First-principles data

compound & system & functional & remark & result \\
\hline
the transition state of the gas-phase protolysis RhCp(CO)2 + HBr → RhBr(CO)2 + CpH & singlet path & ωB97X-D3(BJ) & - & H-C distance (forming bond) 1.32 Å; H-C Mayer bond order (forming bond) 0.50 \\
bare Ni(111) & reaction TiCl4 → TiCl3* + Cl* (dissociative adsorption), 0.83 nm² cell & RPBE//r2SCAN+rVV10 & not checked against measurements & adsorption energy before reaction (negative if bound) 0.00 eV; reaction energy (from the separated reactants to the product) 0.01 eV; reaction energy (from the separated reactants to the product, at the best site found) -0.26 eV \\